At the optB88-vdW level, an arsenic atom occupying a selenium lattice site (AsSe) in Nb2Pt3S8Se2 in P-3m1, trigonal (sublattice concentration 1/6) shows an electronic DOS in a window of about ±0.4 eV centered on the Fermi energy of 0.360 states/eV per atom.
At the OFR2 level, Ni substituting for Au in Y3Au2Al3 in P31m (1 in 6) shows an electronic DOS in a window of about ±0.4 eV centered on the Fermi energy of 0.633 states/eV per atom.
At the SG4 level, Ag substituting for Ir in MoIr2Al in P4/mmm (1 in 16) shows an electronic DOS in a window of about ±0.4 eV centered on the Fermi energy of 0.409 states/eV per atom.
According to DFT-HSE06, a hafnium atom occupying a uranium lattice site (HfU) in USbTe in P4/nmm, tetragonal (sublattice concentration 1/8) has an electronic DOS in a window of about ±0.4 eV centered on the Fermi energy of 0.331 states/eV per atom, a spin polarization P close to the Fermi level of 45.55 %, a total spin magnetic moment of the cell of 19.68 μB and a highest spin magnetic moment among all atomic sites of 2.687 μB.
According to r2SCAN+SOC, a neutral titanium vacancy (VTi) (site 1 of 5) in Ti12PtIn3 in P4/mmm, tetragonal (simulation box of 32 atoms) has an electronic DOS in a window of about ±0.4 eV centered on the Fermi energy of 1.235 states/eV per atom.
At the LAK level, a neutral niobium-on-chromium antisite (NbCr) (site 2 of 2) in NbMoCr2N2 in P4mm, tetragonal (simulation box of 24 atoms) shows an electronic DOS in a window of about ±0.4 eV centered on the Fermi energy of 0.392 states/eV per atom.
According to r2SCAN+rVV10, BaMg2Au2 in I4/mmm, tetragonal has an electronic DOS in a window of about ±0.4 eV centered on the Fermi energy of 0.478 states/eV per atom.
According to r2SCAN+SOC, Ag8Al3 in C2/m has an electronic DOS in a window of about ±0.4 eV centered on the Fermi energy of 0.255 states/eV per atom.